4H-SiC [P63mc], nickel substitutional on silicon (NiSi), 4H polytype, charge -2, spin 1, on the hexagonal site of Si, about C3v symmetry, nucleus: Si with 4 C at 1.82 to 1.91 Å, 3.1 Å from the atom with the most spin, mean of 3 alike by PBEsol on HSE06 geometries (remark: the isotropic part lacks core polarization) → isotropic HFCC of ²⁹Si 4.36 MHz, A_dip(²⁹Si) (A∥ = A_iso + 2A_dip) -0.46 MHz
Si, gallium-gallium pair (GaSi–GaSi), charge -1, spin 1/2, about D3d symmetry, nucleus: Si with 4 Si at 2.35 to 2.36 Å, 5.87 Å from the atom with the most spin, mean of 6 alike by DD-PBE0 on HSE06 geometries (remark: the isotropic part lacks core polarization) → isotropic HFCC of ²⁹Si -7.32 MHz, A_dip(²⁹Si) (A∥ = A_iso + 2A_dip) -1.62 MHz
α-quartz SiO2 [P3221], Cr on Si's site, charge -2, spin 2, about C2 symmetry, nucleus: Si with 4 O at 1.55 to 1.65 Å, 3.12 Å from the atom with the most spin, mean of 2 alike by DD-PBE0 on HSE06 geometries (remark: the isotropic part lacks core polarization) → isotropic HFCC of ²⁹Si -3.14 MHz, A_dip(²⁹Si) (A∥ = A_iso + 2A_dip) -0.55 MHz
β-Si3N4, interstitial carbon atom (C_i), charge +3, spin 1/2, about Cs symmetry, nucleus: Si with 4 N at 1.72 to 1.75 Å, 4.32 Å from the atom with the most spin by PBEsol on HSE06 geometries (remark: the isotropic part lacks core polarization) → isotropic HFCC of ²⁹Si -16.7 MHz, A_dip(²⁹Si) (A∥ = A_iso + 2A_dip) -1.73 MHz